1. β-Si3N4(0001) with 6.0 Si-H and 6.0 NH per nm², reaction N-H* + HfCp(NMe2)3 → N-Hf(C5H5)(NMe2)2* + HNMe2 (HfCp(NMe2)3 = (cyclopentadienyl)tris(dimethylamido)hafnium), 1.50 nm² cell, gas at 10 Pa: transition-state theory on ωB97M-V//r2SCAN+rVV10 (remark: r2SCAN+rVV10 missed its lab check on sticking probabilities) log10 of the net rate per site in s⁻¹, ignoring competing reactions (150 °C) -14.6, log10 of the net rate per site in s⁻¹, ignoring competing reactions (250 °C) -12.9, log10 of the net rate per site in s⁻¹, ignoring competing reactions (350 °C) -11.7, log10 of the net rate per site in s⁻¹, ignoring competing reactions (450 °C) -10.8
2. amorphous Si2N2O surface terminated with 1.7 NH2, 3.4 OH and 3.4 NH groups per nm², reaction O-H* + Ru(PhEt)(Et-chd) → O-Ru(Et-chd)(PhEt·H)* (Ru(PhEt)(Et-chd) = (1-ethyl-1,4-cyclohexadiene)(ethylbenzene)ruthenium), A = 1.18 nm², P = 10 Pa: transition-state theory on optB88-vdW//r2SCAN+rVV10 (remark: r2SCAN+rVV10 missed its lab check on sticking probabilities; a higher saddle may lie on the way; a lower path may exist; an unconfirmed saddle; crowded by its periodic images; from a constrained structure, not a true saddle; its edge-sharing tetrahedra may be unusually reactive; one patch of a glass that a learned potential made; the product can fall back, so it assumes a further step that takes 1 s; the slab has a lower form; with estimated vibrations) log10 of the net rate per site in s⁻¹, ignoring competing reactions (150 °C) -16.0, log10 of the net rate per site in s⁻¹, ignoring competing reactions (250 °C) -16.0, log10 of the net rate per site in s⁻¹, ignoring competing reactions (350 °C) -16.1, log10 of the net rate per site in s⁻¹, ignoring competing reactions (450 °C) -16.1
3. Cu(111) (clean surface), reaction HfI4 → HfI3* + I* at a full inhibitor layer of butylphosphonic acid (bound by BuPO3H2 → PC4H10O3* + ½ H2; 5.4 per nm²), A = 1.48 nm², P = 10 Pa: transition-state theory on optB88-vdW//r2SCAN+rVV10 (remark: not checked against measurements; a higher saddle may lie on the way; a product has no bond to the surface, and might desorb; a surface atom is drawn up, over an unknown barrier; an inhibitor lifts off the surface, over an unknown barrier; an unconfirmed saddle; includes a rearrangement of the surface; the inhibitors move aside, over an unknown barrier; the product can fall back, so it assumes a further step that takes 1 s; with estimated vibrations) log10 of the net rate per site in s⁻¹, ignoring competing reactions (150 °C) -5.0, log10 of the net rate per site in s⁻¹, ignoring competing reactions (250 °C) -6.6, log10 of the net rate per site in s⁻¹, ignoring competing reactions (350 °C) -7.7
4. amorphous HfO2 with 6.7 OH per nm², reaction [C2H5O]* + Hf(NEtMe)4 → NEtMe* + [C2H5O]Hf(NEtMe)3 (Hf(NEtMe)4 = tetrakis(ethylmethylamido)hafnium) at a full inhibitor layer of ethanol (bound by EtOH + OH* → C2H5O* + H2O; 5.9 per nm²), 1.19 nm² cell, gas at 10 Pa: transition-state theory on ωB97M-V//r2SCAN+rVV10 (remark: not checked against measurements; crowded by its periodic images; from a constrained structure, not a true saddle; one patch of a glass that a learned potential made; with estimated vibrations) log10 of the net rate per site in s⁻¹, ignoring competing reactions (150 °C) -26.9, log10 of the net rate per site in s⁻¹, ignoring competing reactions (250 °C) -23.2, log10 of the net rate per site in s⁻¹, ignoring competing reactions (350 °C) -20.6
5. Ru(0001) (clean surface), reaction Hf(NMe2)4 → Hf(NMe2)3* + NMe2* (Hf(NMe2)4 = tetrakis(dimethylamido)hafnium) at a full inhibitor layer of pentanenitrile (bound by BuCN → C5H8N* + ½ H2; 2.5 per nm²), A = 1.57 nm², P = 10 Pa: transition-state theory on optB88-vdW//r2SCAN+rVV10 (remark: not checked against measurements; an unconfirmed saddle; the inhibitors move aside, over an unknown barrier; the product can fall back, so it assumes a further step that takes 1 s; with estimated vibrations) log10 of the net rate per site in s⁻¹, ignoring competing reactions (150 °C) -21.5, log10 of the net rate per site in s⁻¹, ignoring competing reactions (250 °C) -21.2, log10 of the net rate per site in s⁻¹, ignoring competing reactions (350 °C) -21.0
6. clean TiN (100) facet, reaction Ru(tmm)(CO)3 → Ru(tmm)(CO)2* + CO* (Ru(tmm)(CO)3 = tricarbonyl(trimethylenemethane)ruthenium) at a full inhibitor layer of butanoic acid (bound by nPrCOOH → C4H7O2* + ½ H2; 5.6 per nm²), less one molecule per cell,, A = 1.78 nm², P = 10 Pa: transition-state theory on rev-vdW-DF2//r2SCAN+rVV10 (remark: not checked against measurements; a higher saddle may lie on the way; from a constrained structure, not a true saddle; its electronic state is in doubt; with estimated vibrations) log10 of the net rate per site in s⁻¹, ignoring competing reactions (150 °C) -32.3, log10 of the net rate per site in s⁻¹, ignoring competing reactions (250 °C) -26.6, log10 of the net rate per site in s⁻¹, ignoring competing reactions (350 °C) -22.7
7. bare Mo(110), reaction C5H15N2Si* → CH3* + C4H12N2Si* at a full inhibitor layer of tris(dimethylamino)(methyl)silane (bound by SiMe(NMe2)3 → SiC5H15N2* + C2H6N*; 1.3 per nm²), 1.54 nm² cell: transition-state theory on optB88-vdW//r2SCAN+rVV10 (remark: r2SCAN+rVV10 missed its lab check on layers' densities and losses; a higher saddle may lie on the way; faster ways of decomposing weren't searched; the product can fall back, so it assumes a further step that takes 1 s; the products may lie far above their lowest places; with estimated vibrations) log10 of the net rate per site in s⁻¹, ignoring competing reactions (150 °C) -4.3, log10 of the net rate per site in s⁻¹, ignoring competing reactions (250 °C) -3.6, log10 of the net rate per site in s⁻¹, ignoring competing reactions (350 °C) -3.2, log10 of the net rate per site in s⁻¹, ignoring competing reactions (450 °C) -2.9
8. amorphous MoO3 surface bearing 4.1 OH groups per square nanometer, a model of the native oxide on Mo metal, reaction C6H11* + H2 → C6H12 + H* at a full inhibitor layer of 3-hexyne (bound by hexyne + H* → C6H11*; 2.7 per nm²), A = 1.46 nm², P = 10 Pa: transition-state theory on HSE06-D3(BJ)//r2SCAN+rVV10 (remark: r2SCAN+rVV10 missed its lab check on layers' densities and losses; one patch of a glass that a learned potential made; the loss may only thin the layer) log10 of the net rate per site in s⁻¹, ignoring competing reactions (150 °C) -16.6, log10 of the net rate per site in s⁻¹, ignoring competing reactions (250 °C) -12.7, log10 of the net rate per site in s⁻¹, ignoring competing reactions (350 °C) -10.1, log10 of the net rate per site in s⁻¹, ignoring competing reactions (450 °C) -8.2
9. native oxide of tungsten, modeled as amorphous WO3 with 4.1 OH per nm², reaction O-[C6H11]* + HfCl4 → O-HfCl3* + [C6H11]Cl at a full inhibitor layer of 3-hexyne (bound by hexyne + H* → C6H11*; 2.7 per nm²), A = 1.46 nm², P = 10 Pa: transition-state theory on rev-vdW-DF2//r2SCAN+rVV10 (remark: not checked against measurements; from a constrained structure, not a true saddle; one patch of a glass that a learned potential made; the separated products may be too high; with estimated vibrations) log10 of the net rate per site in s⁻¹, ignoring competing reactions (150 °C) -19.1, log10 of the net rate per site in s⁻¹, ignoring competing reactions (250 °C) -15.7, log10 of the net rate per site in s⁻¹, ignoring competing reactions (350 °C) -13.3
10. (101) face of α-cristobalite (SiO2) bearing 4.9 silicon–hydrogen bonds per square nanometer, reaction Si-H* + RuCp2 → Si-Ru(C5H5)* + CpH (RuCp2 = bis(cyclopentadienyl)ruthenium), A = 1.63 nm², P = 10 Pa: transition-state theory on r2SCAN+rVV10 (remark: this method missed its lab check on sticking probabilities) log10 of the net rate per site in s⁻¹, ignoring competing reactions (150 °C) -24.2, log10 of the net rate per site in s⁻¹, ignoring competing reactions (250 °C) -18.7, log10 of the net rate per site in s⁻¹, ignoring competing reactions (350 °C) -15.2, log10 of the net rate per site in s⁻¹, ignoring competing reactions (450 °C) -12.7
11. bare Co(0001), reaction [C4H10O3P]* + Ru(tmm)(CO)3 → [C4H10O3P]Ru(tmm)(CO)2* + CO (Ru(tmm)(CO)3 = tricarbonyl(trimethylenemethane)ruthenium) at a full inhibitor layer of butylphosphonic acid (bound by BuPO3H2 → PC4H10O3* + ½ H2; 5.4 per nm²), 1.47 nm² cell, gas at 10 Pa: transition-state theory on r2SCAN+rVV10 (remark: not checked against measurements; a structure isn't fully relaxed; from a constrained structure, not a true saddle; the final products' energy is unknown; with estimated vibrations) log10 of the net rate per site in s⁻¹, ignoring competing reactions (150 °C) -74.7, log10 of the net rate per site in s⁻¹, ignoring competing reactions (250 °C) -60.6, log10 of the net rate per site in s⁻¹, ignoring competing reactions (350 °C) -51.1
12. bare Pt(111), reaction MoCl5 → MoCl4* + Cl* at a full inhibitor layer of butanethiol (bound by BuSH → C4H9S* + ½ H2; 5.4 per nm²), 1.67 nm² cell, gas at 10 Pa: transition-state theory on rev-vdW-DF2//r2SCAN+rVV10 (remark: not checked against measurements; an unconfirmed saddle; each molecule is taken to wait as the bound ion; includes a rearrangement of the surface; the adsorbed precursor is ionized, so this holds only at about one per cell; the inhibitors move aside, over an unknown barrier; the product can fall back, so it assumes a further step that takes 1 s; with estimated vibrations) log10 of the net rate per site in s⁻¹, ignoring competing reactions (250 °C) -25.8, log10 of the net rate per site in s⁻¹, ignoring competing reactions (400 °C) -23.1, log10 of the net rate per site in s⁻¹, ignoring competing reactions (550 °C) -21.3
13. W(110) (clean surface), reaction [C3H2N2]H* + Hf(NMe2)4 → [C3H2N2]Hf(NMe2)3* + HNMe2 (Hf(NMe2)4 = tetrakis(dimethylamido)hafnium) at a full inhibitor layer of imidazole (bound by imidazole → C3H3N2* + ½ H2; 6.1 per nm²), A = 1.48 nm², P = 10 Pa: transition-state theory on rev-vdW-DF2//r2SCAN+rVV10 (remark: not checked against measurements; with estimated vibrations) log10 of the net rate per site in s⁻¹, ignoring competing reactions (150 °C) -16.5, log10 of the net rate per site in s⁻¹, ignoring competing reactions (250 °C) -14.7, log10 of the net rate per site in s⁻¹, ignoring competing reactions (350 °C) -13.4
14. OH/H2O-terminated GaN(0001), with OH on 3/4 and H2O on 1/4 of the topmost Ga atoms, reaction O-H* + Ru(tmm)(CO)3 → O-Ru(CO)3(tmm·H)* (Ru(tmm)(CO)3 = tricarbonyl(trimethylenemethane)ruthenium), A = 1.05 nm², P = 10 Pa: transition-state theory on ωB97M-V//r2SCAN+rVV10 (remark: r2SCAN+rVV10 missed its lab check on sticking probabilities; includes a surface proton's move; other bonds change too; the polar slab has an unscreened field; the product can fall back, so it assumes a further step that takes 1 s; the slab has a lower form; with estimated vibrations) log10 of the net rate per site in s⁻¹, ignoring competing reactions (150 °C) -12.9, log10 of the net rate per site in s⁻¹, ignoring competing reactions (250 °C) -13.1, log10 of the net rate per site in s⁻¹, ignoring competing reactions (350 °C) -13.3, log10 of the net rate per site in s⁻¹, ignoring competing reactions (450 °C) -13.4
15. Si(100)-(2×1), with one H on each dimer atom, carrying the product of Mo(MeCp)(CO)2(NO) → Mo(MeCp)(CO)(NO)* + CO, reaction MoH(MeCp)(CO)(NO)* + H2 → MoH2(CO)(NO)* + MeCpH, 1.18 nm² cell, gas at 10 Pa: transition-state theory on optB88-vdW//r2SCAN+rVV10 (remark: not checked against measurements; a lower path may exist; other bonds change too; the product can fall back, so it assumes a further step that takes 1 s) log10 of the net rate per site in s⁻¹, ignoring competing reactions (150 °C) -26.9, log10 of the net rate per site in s⁻¹, ignoring competing reactions (250 °C) -22.5, log10 of the net rate per site in s⁻¹, ignoring competing reactions (350 °C) -17.8, log10 of the net rate per site in s⁻¹, ignoring competing reactions (450 °C) -14.3
16. disordered RuO2 layer on Ru(0001), with 3.8 OH per nm² (a model of ruthenium's native oxide), reaction [C2H3O2]* + Ru(EtCp)2 → EtCp* + [C2H3O2]Ru(EtCp) (Ru(EtCp)2 = bis(ethylcyclopentadienyl)ruthenium) at a full inhibitor layer of acetic acid (bound by AcOH + OH* → C2H3O2* + H2O; 3.8 per nm²), A = 1.57 nm², P = 10 Pa: transition-state theory on optB88-vdW//r2SCAN+rVV10 (remark: not checked against measurements; its electronic state is in doubt; no saddle was found; one patch of a glass that a learned potential made; the products lie above the transition state; with estimated vibrations) log10 of the net rate per site in s⁻¹, ignoring competing reactions (150 °C) -26.8, log10 of the net rate per site in s⁻¹, ignoring competing reactions (250 °C) -20.4, log10 of the net rate per site in s⁻¹, ignoring competing reactions (350 °C) -16.6
17. bare C54-TiSi2(001), reaction MoO2Cl2 → MoOCl2* + O* at a full inhibitor layer of aniline (bound by aniline → C6H6N* + H*; 4.5 per nm²), 1.57 nm² cell, gas at 10 Pa: transition-state theory on rev-vdW-DF2//r2SCAN+rVV10 (remark: not checked against measurements; from a constrained structure, not a true saddle; the product can fall back, so it assumes a further step that takes 1 s; the slab has a lower form; the top may be a constrained point on the way into the layer; with estimated vibrations) log10 of the net rate per site in s⁻¹, ignoring competing reactions (250 °C) -12.4
18. Cu2O(100) with 5.6 bridging OH per nm² (a model of copper's native oxide), carrying the product of MoCp2H2 → MoH(C5H5)2* + H*, reaction MoH(C5H5)2* + H2 → MoH2(C5H5)* + CpH, A = 1.43 nm², P = 10 Pa: transition-state theory on optB88-vdW//r2SCAN+rVV10 (remark: not checked against measurements) log10 of the net rate per site in s⁻¹, ignoring competing reactions (150 °C) -20.4, log10 of the net rate per site in s⁻¹, ignoring competing reactions (250 °C) -16.0, log10 of the net rate per site in s⁻¹, ignoring competing reactions (350 °C) -13.0, log10 of the net rate per site in s⁻¹, ignoring competing reactions (450 °C) -10.8
19. bare Ge(100), with buckled dimers (p(2×2)), reaction Si2H6 → SiH2(SiH3)* + H*, 1.28 nm² cell, gas at 10 Pa: transition-state theory on rev-vdW-DF2//r2SCAN+rVV10 (remark: this method missed its lab check on sticking probabilities; a lower path may exist; the product can fall back, so it assumes a further step that takes 1 s; the product may have a lower form) log10 of the net rate per site in s⁻¹, ignoring competing reactions (150 °C) -0.8, log10 of the net rate per site in s⁻¹, ignoring competing reactions (250 °C) -1.4, log10 of the net rate per site in s⁻¹, ignoring competing reactions (350 °C) -3.0, log10 of the net rate per site in s⁻¹, ignoring competing reactions (450 °C) -4.2